Computed values

When RbCa2O6I (R-3) is calculated with TASK, the average electron effective mass is 0.97 m0. When Sb2N2TeSe (P-1) is calculated with HSE06+D3(BJ) (remark: doubtful: the cell isn't fully relaxed), the average electron effective mass is 0.66 m0. When SrAl2SnO6 (R-3) is calculated with DFT-r2SCAN, the average electron effective mass is 0.44 m0. When AuGaS2 (P42/m) is calculated with DFT-r2SCAN, the average electron effective mass is 1.08 m0. We ran DFT-r2SCAN on Cd2HgZnSe4 (P-4m2) and found that its average electron effective mass is 0.07 m0. We ran DFT-HSE06 on MgAu2SiSe4 (Pmn21) and found that its average electron effective mass is 0.35 m0. When Na2Li2HfO4 (C2/m) is calculated with DFT-r2SCAN, the average electron effective mass is 0.60 m0. When Mg2HgSTe2 (Imm2) is calculated with TASK, the average electron effective mass is 0.27 m0.